bare Co(0001), surface Co atom (bonded to H and 9 Co, and to Si of the adsorbate; 0.1 Å above the adsorbate-free surface's top heavy atom; one of 6 alike) beside intact adsorbed trisilylamine, coverage 1.19 per nm² by PBEsol ΔSCF on r²SCAN+rVV10 geometries (remark: its lab check passed, but had no case like this; at best metastable, as a reacted form is lower; about the mean of a spin-split line) → core-level Co 2p3/2 binding-energy shift (relative to the substrate's own line) 0.01 eV